compound & space group & system & theory & remark & isotropic hyperfine coupling constant of ⁵⁹Co [MHz] & axial hyperfine interaction constant b for Co-59 (A∥ = a + 2b) [MHz] \\
\hline
zinc-blende SiGe & F-43m & interstitial Co, an ordered alloy, charge 0, spin 3/2, about Td symmetry, nucleus: Co with 4 Si at 2.44 to 2.45 Å and 6 Ge at 2.80 to 2.81 Å, part of the defect and with the most spin & DD-PBE0 on HSE06 geometries & transition-metal guests' couplings missed their lab check; the orbital term is left out, and may be large & 264 & 0.00 \\